DFT results

We ran HSE06 ΔSCF on r2SCAN+rVV10 geometries on a surface O atom (bonded to Si, and to Si of the adsorbate; 0.4 Å below the adsorbate-free surface's top heavy atom) beside the adsorbed product of the step Si-O-H* + HfCl4 → Si-O-HfCl3* + HCl (earlier: SiCl4 binds at O-H and loses Cl as HCl, then H2O replaces the grafted group's Cl with OH, releasing HCl (three times)) on α-cristobalite SiO2(101) with 4.9 single silanols per nm² (coverage 0.61 per nm²) (remark: its lab check passed, but had no case like this; the product may have lower forms) and found that its O 1s core-electron binding energy (CEBE) from the adsorbate-free substrate's vacuum level on a scale anchored to one measured line is 537.80 eV and its XPS chemical shift of O 1s from the substrate component is -0.15 eV.